Calculations on a free-standing (100) film of 6 cation layers cut from antipolar orthorhombic (Pbca) ZrO2 (indexed on a 10.1 × 5.3 × 5.1 Å cell, with 2 × (O replaced by NH) on each face per 27 Å² cell) with r²SCAN+rVV10 (remark: not checked against measurements; sensitive to the arrangement of H; the k-mesh can miss a band edge) yield an electron affinity from the bulk CBM, averaged over both surfaces of 1.94 eV.
Calculations on a freestanding GaN thin film with (10-10) orientation and 8 cation layers derived from the wurtzite structure (P63mc) (unpassivated) with one-shot HSE06 on r²SCAN+rVV10 orbitals and geometries (remark: not checked against measurements; the k-mesh can miss a band edge) yield an electron affinity from the bulk CBM, averaged over both surfaces of 3.44 eV.
Calculations on a freestanding HfO2 membrane with (100) faces and 6 cation layers, derived from the monoclinic P21/c polymorph (NH3 coverage of 2 per 27 Å² on each side) with one-shot HSE06 on r²SCAN+rVV10 orbitals and geometries (remark: not checked against measurements; sensitive to the arrangement of H; the k-mesh can miss a band edge) yield an electron affinity from the bulk CBM, averaged over both surfaces of -0.57 eV.
With one-shot HSE06 on r²SCAN+rVV10 orbitals and geometries, we obtain for a freestanding Hf0.5Zr0.5O2 membrane with (011) faces and 8 cation layers, derived from the monoclinic P21/c polymorph (clean (1×2) slab, Hf planes alternating with Zr planes) (remark: not checked against measurements; the k-mesh can miss a band edge) an electron affinity from the bulk CBM, averaged over both surfaces of 1.60 eV.
With HSE06 on r²SCAN+rVV10 geometries, we obtain for the 6-cation-layer free-standing (100) slab of NaCl-type AlN (Fm-3m) (unpassivated) (remark: not checked against measurements; the k-mesh can miss a band edge) an electron affinity from the bulk CBM, averaged over both surfaces of -0.82 eV.
Calculations on the 6-cation-layer brookite TiO2(100) slab in vacuum (top and bottom surfaces each with 1 H2O added per 28 Å², Miller indices of the 9.2 × 5.4 × 5.1 Å cell) with one-shot HSE06 on r²SCAN+rVV10 orbitals and geometries (remark: not checked against measurements; sensitive to the arrangement of H; one-shot gaps come out too wide in this compound; the k-mesh can miss a band edge) yield an electron affinity from the bulk CBM, averaged over both surfaces of 3.90 eV.
With one-shot HSE06 on r²SCAN+rVV10 orbitals and geometries, we obtain for a free-standing α-PbO2-type (Pbcn) GeO2(100) slab with 8 cation layers (indices in the a, b, c = 4.3, 5.3, 4.8 Å setting, adsorbate-free) (remark: not checked against measurements; the k-mesh can miss a band edge) an electron affinity from the bulk CBM, averaged over both surfaces of 6.15 eV.
Calculations on a free-standing α-Al2O3(11-20) slab (corundum, R-3c) with 6 cation layers (top and bottom surfaces each with 2 HCl added per 36 Å², Miller indices of the 4.8 × 4.8 × 13.0 Å cell) with r²SCAN+rVV10 (remark: not checked against measurements; sensitive to the arrangement of H; the k-mesh can miss a band edge) yield an electron affinity from the bulk CBM, averaged over both surfaces of 1.69 eV.